Calculated properties

1. W2SeO9 (P4/mmm): TPSS (remark: doubtful: it includes the strain energy of another functional's geometry) formation energy from the elements -1.30 eV per atom
2. ordered Ti0.5Hf0.5 (R-3m): PET-OMAD-S (machine-learned potential) formation energy from the elements 0.10 eV per atom
3. TiSnS3Se (P3m1), -1.5% biaxial strain in the (0001) plane: PBE+D3(BJ) V/N 20.6 A^3/atom
4. Ti3VO8 (C2/m): DFT-LDA (remark: doubtful) DOS within ~0.4 eV of EF 0.302 states/eV per atom, electron spin polarization in an energy window around EF 70.93 %